{"compound": "bare TiN(100)", "system": "surface Ti atom (bonded to 5 N, and to O of the adsorbate; 0.1 Å below the adsorbate-free surface's top heavy atom; one of 2 alike) beside intact adsorbed RuCpEt(CO)2, coverage 0.86 per nm²", "method": "r2SCAN+rVV10", "Ti-N bond length (min) [Å]": 2.09, "maximum bond distance r_max(Ti–N) [Å]": 2.15, "distance from surface Ti to the bonded O atom of the adsorbate [Å]": 2.13}
{"compound": "pristine p(2×2)-reconstructed Ge(100) with buckled dimers", "system": "Ti atom (bonded to 4 N, and to Ge of the surface) of intact adsorbed Ti(NMe2)4, coverage 0.78 × 10¹⁴ cm⁻²", "method": "r2SCAN+rVV10", "Ti-N bond length (min) [Å]": 1.90, "maximum bond distance r_max(Ti–N) [Å]": 2.25, "bond length between adsorbate Ti and surface Ge [Å]": 2.82, "height h above the top non-H atom of the adsorbate-free slab [Å]": 1.9}